| compound | symmetry | case | theory | remark | result |
|---|---|---|---|---|---|
| tetragonal (P42/nmc) phase of Hf$_{0.5}$Zr$_{0.5}$O$_{2}$ doped with Gd on 12.5% of cation sites, with 3.12% of the O sites vacant for charge compensation | - | clamped to the polar phase's (001) plane at -2% biaxial strain, in its own lowest orientation, one quasi-random Hf14Zr14Gd4O62 cell | r2SCAN+rVV10 | not checked against measurements; the tetragonal cell is distorted, and is tetragonal only on average; nearer to cubic than to tetragonal; 4f levels left out | calculated band gap E$_{g}$ (counting any defect levels) 4.35 eV |
| Si(100)-2×1 slab with one NH$_{2}$ on every dimer atom on one side of the row and one H on every dimer atom on the other | - | reaction NH2* + aniline → NHPh* + NH3 (surface group's replacement), 1.18 nm² cell | HSE06-D3(BJ)//r2SCAN+rVV10 | its k-points omit Γ, so the gap may be too wide | vacuum-aligned lowest empty level of the slab after reaction and purge of any gaseous product -2.90 eV |
| amorphous In2O3 | - | O atom (bonded to 3 In; 3.04 Å from the defect) at an O vacancy (charge +2; the missing O was bonded to 4 In; nearest metals In at 2.1 Å, In at 2.2 Å, In at 2.9 Å, In at 3.0 Å and In at 3.9 Å) | r2SCAN | such values missed their lab check; a learned potential made the glass | NQCC C_Q for ¹⁷O 5.36 MHz; η$_{Q}$ 0.55 |
| reaction Ru(chd)(CO)3* + O* → Ru(CO)3* + cyclo[CH(O)CH2CH2CHCHCH]* on Ru(0001) | - | chd: 1,3-cyclohexadiene | harmonic transition-state theory on r2SCAN+rVV10//rev-vdW-DF2 | the same calculation in rev-vdW-DF2 missed its lab check on barriers; only an estimate, as no saddle converged | log10 of the forward rate constant in s⁻¹ at 200 °C, per site at unit coverages -15.3; log10 of the forward rate constant in s⁻¹ at 300 °C, per site at unit coverages -9.9; log10 of the forward rate constant in s⁻¹ at 400 °C, per site at unit coverages -6.1; 300 °C reverse rate constant per site at unit coverages, log10(k/s⁻¹) -7.7 |
| otherwise H-covered Si(001)-2×1 | - | reaction Si2H6(g) → SiH3* + SiH3* (dissociative adsorption; SiH3 goes to the Si atom and SiH3 to the Ge atom) at the two atoms of one dimer (bare Si and bare Ge), 2.36 nm² cell | rev-vdW-DF2//r2SCAN+rVV10 | not checked against measurements | ΔE$_{ads}$ before reaction (negative if bound) -0.51 eV; energy change on going from the separated reactants to the product -2.16 eV |
| step [Si(O)(OH)$_{2}$(OSiH$_{3}$)]⁻ + H$_{2}$O → [Si(O)(OH)$_{3}$]⁻ + SiH$_{3}$(OH) in aqueous medium | - | undissociated molecules at 1 mol/L in pure water, no explicit solvent | DLPNO-CCSD(T)/CBS//B3LYP-D4 plus ωB97M-V/SMD solvation | checked against only a few measurements | Gibbs free energy of reaction at 25 °C 8.5 kJ mol⁻¹ |
| t-phase Hf$_{0.5}$Zr$_{0.5}$O$_{2}$ (space group P42/nmc) with 3.12 cation% Gd and 3.12 cation% Ta | - | stress-free, one quasi-random Hf15Zr15GdTaO64 cell | r2SCAN | not checked against measurements; the cell is held, and may deform if free | average high-frequency dielectric constant ε$_{∞}$ 4.90 |
| OH-terminated amorphous SiO$_{2}$ (4.1 OH nm⁻²) | - | reaction O-H* + RuCp2 → O-Ru(C5H5)* + CpH (RuCp2 = bis(cyclopentadienyl)ruthenium) at a full inhibitor layer of bis(dimethylamino)dimethylsilane (bound by SiMe2(NMe2)2 + H* → SiC4H12N* + C2H7N; 2.1 per nm²), 1.45 nm² cell, gas at 10 Pa | transition-state theory on rev-vdW-DF2//r2SCAN+rVV10 | not checked against measurements; an unconfirmed saddle; one patch of a glass that a learned potential made; the separated products may be too high; the slab has a lower form; with estimated vibrations | log10(r$_{net}$ / s⁻¹) per site at 150 °C, competing reactions neglected -22.5; log10(r$_{net}$ / s⁻¹) per site at 250 °C, competing reactions neglected -18.1; log10(r$_{net}$ / s⁻¹) per site at 350 °C, competing reactions neglected -15.3 |
| m-ZrO$_{2}$ (P21/c) with 12.5 cat.% Si filling consecutive cation layers one by one along the polar phase's a axis | - | stress-free, Zr28Si4O64 cell | LDA | - | mean strain-clamped static permittivity, electronic plus ionic 18.8; minimum principal static dielectric constant (clamped, constant strain) 15.7; intermediate principal static dielectric constant at constant strain 19.8; maximum principal value of the clamped static dielectric tensor (constant strain) 21.0 |
| Au/TiN(100) (single adatom, bare surface) | - | - | rev-vdW-DF2 | the same calculation in r2SCAN+rVV10 missed its lab check on barriers; the program warned about an electronic state | E$_{a}$ for hopping along the fast-diffusion direction 0.041 eV |
| Be-Ge co-doped wurtzite GaN with 8.33% Be and 8.33% Ge on the cation sites | - | stress-free, one quasi-random Ga40Be4Ge4N48 cell | r2SCAN+rVV10 | - | Ga effective coordination number 4.0; d$_{mean}$(Ga), bond length 1.939 Å; Be effective coordination number 4.0; d$_{mean}$(Be), bond length 1.809 Å; Ge effective coordination number 4.0; d$_{mean}$(Ge), bond length 1.875 Å |
| gas-phase ion-pair formation e⁻ + GaMe2F → GaMe2⁺ + F⁻ + e⁻ | - | - | ωB97M-V//ωB97X-D3(BJ) | not checked against measurements | thermochemical reaction threshold ΔE(0 K) 8.36 eV |
| amorphous Si3N4 with 4.3 NH2 and 4.3 NH per nm² | - | RuO4 adsorbed on a full inhibitor layer of benzenethiol (bound by PhSH + NH2* → C6H5S* + NH3; 3.4 per nm²), less one molecule per cell,, 1.16 nm² cell | optB88-vdW//r2SCAN+rVV10 | not checked against measurements; one patch of a glass that a learned potential made; the slab has a lower form | E$_{ads}$ of the molecule (negative = bound) -0.59 eV |
| P21/c monoclinic phase of Hf$_{0.5}$Zr$_{0.5}$O$_{2}$ with Ba dopants at 3.12% of cation sites and charge-neutralizing O vacancies at 1.56% of sites | - | clamped to the polar phase's (111) plane at +1% biaxial strain, in its own lowest orientation, one quasi-random Zr16Hf15BaO63 cell | r2SCAN+rVV10 | - | volume per cation 33.42 Å3; mean of the two in-plane normal stresses (positive in tension) -5.0 GPa |
| L21 InNi$_{2}$Sc | - | (110) top surface, current in that plane and perpendicular to [1-10], single crystal with fully diffuse surfaces | r2SCAN + a Boltzmann size-effect model | not checked against measurements; its bulk resistivity comes from a calculation that missed its lab check | resistivity at 295 K for a film thickness of 5 nm 20.2 μΩ cm; resistivity at 295 K for a film thickness of 10 nm 17.6 μΩ cm; resistivity at 295 K for a film thickness of 20 nm 16.2 μΩ cm |
| non-crystalline Ga$_{2}$O$_{3}$ | - | O atom (bonded to 3 Ga; 3.15 Å from the defect) at an O vacancy (charge +2; the missing O was bonded to 3 Ga; nearest metals Ga at 2.4 Å, Ga at 2.5 Å, Ga at 2.6 Å, Ga at 3.5 Å and Ga at 3.5 Å) | r2SCAN | such values missed their lab check; a learned potential made the glass; includes a lasting rearrangement of the glass | NQCC C_Q for ¹⁷O 6.16 MHz; η$_{Q}$ 0.53 |
| SiC (silicon carbide) | No. 216 | 90-degree Shockley partial, Burgers vector 1/6⟨112⟩, line along ⟨110⟩, glide plane (111), core structure: glide set, with the double-period reconstruction, dipole array with cores 15 Å apart | r2SCAN | not checked against measurements | dislocation core energy per unit length (core radius r$_{c}$ = b), average of the C and Si cores 0.554 eV/Å; total energy per unit length of dislocation line, E$_{core}$ + E$_{el}$ + E$_{SF}$, C/Si core average 1.337 eV/Å; elastic energy prefactor Kb²/(4π) of the dislocation line 0.378 eV/Å; average excess volume per unit length of the C-core and Si-core dislocations 0.7 Å³/Å |
| OH-terminated amorphous HfO$_{2}$ (6.7 OH nm⁻²) | - | reaction HfCl4 → HfCl3* + Cl* at a full inhibitor layer of butylphosphonic acid (bound by BuPO3H2 + OH* → PC4H10O3* + H2O; 3.3 per nm²), less one molecule per cell,, 1.19 nm² cell | ωB97M-V//r2SCAN+rVV10 | not checked against measurements; one patch of a glass that a learned potential made | energy of the adsorbed products relative to the separated reactants -2.01 eV |
| wet-etch step in which aqueous OH⁻ breaks the Hf-O bond of the HfO$_{2}$ cluster model Hf(OH)$_{3}$-OHf(OH)$_{3}$ | - | 3 further explicit waters, etchant at 1 mol/L, hydrolysis | ωB97M-V/SMD//B3LYP-D4 | this method missed its lab check; the metal has fewer neighbors than in many solids, so may react far more easily than its film; the metal may hold too few waters; ωB97M-V's barriers on metals are below measured ones; forms with a further bridge, which can be much lower, were left out | gas-phase electronic energy component of the Gibbs free energy of activation at 25 °C 70.1 kJ mol⁻¹; continuum solvation component of the Gibbs free energy barrier at 25 °C -18.9 kJ mol⁻¹; contribution of the zero-point energy change to the free energy of activation at 25 °C 2.6 kJ mol⁻¹; thermal enthalpy component of the free energy barrier at 25 °C -2.9 kJ mol⁻¹; -TΔS term in the Gibbs free energy barrier at 25 °C 4.6 kJ mol⁻¹ |
| gallium zinc oxide (amorphous, 1 Ga per 2 Zn) | - | Ga atom (bonded to 4 O; 2.37 Å from the defect) at interstitial H (charge -1; as a hydroxyl; nearest metals Zn at 2.4 Å, Ga at 2.4 Å, Zn at 2.4 Å, Zn at 2.7 Å and Zn at 2.7 Å) | LAK on r2SCAN geometries | such values missed their lab check; a learned potential made the glass; metals trap two of the electrons, and in HSE06 such forms are almost never as stable as charge +1 | ⁷¹Ga C_Q 10.4 MHz |
| substrate-free ZrO$_{2}$ film 6 cation layers thick, cut parallel to the (001) plane of the monoclinic P21/c crystal | - | with 4 H2O taken up on each face per 27 Å² cell | r2SCAN+rVV10 | not checked against measurements | ⟨M–O⟩ bond length of 2-coordinated surface O atoms 2.04 Å; mean Bader charge of 2-coordinate oxygen at the surface -1.28 e; ⟨M–O⟩ bond length of 3-coordinated surface O atoms 2.11 Å; mean Bader charge of 3-coordinate oxygen at the surface -1.31 e; ⟨M–OH⟩ bond length for surface OH shared by 2 metal centers 2.19 Å; mean net Bader charge of OH bridging 2 cations at the surface -0.70 e |
| GaSb | F-43m | Mn on Ga's site at the intrinsic stacking fault on (111), charge -1 | r2SCAN | - | magnetic moment of Mn at the site nearest the fault plane 4.42 μB; μ(Mn) far from the fault 4.41 μB |
| CoHCl* → CoCl* + H* on Co(0001) | - | - | optB88-vdW//rev-vdW-DF2 | the same calculation in rev-vdW-DF2 missed its lab check | forward barrier E$_{a}$,fwd, referenced to the adsorbed reactant 0.21 eV |
| Ti-substituted Pca2₁ HfO$_{2}$, 6.25% of cation sites | - | (111) film at +1% biaxial strain, one quasi-random Hf30Ti2O64 cell, single domain, axis 1 the long one and 3 along the polarization as counted from fluorite | PBEsol | not checked against measurements | piezoelectric tensor element e33 -1.76 C/m2; piezoelectric tensor element e31 -2.96 C/m2; piezoelectric tensor element e32 -2.04 C/m2; piezoelectric tensor element e15 -0.54 C/m2; piezoelectric tensor element e24 0.58 C/m2 |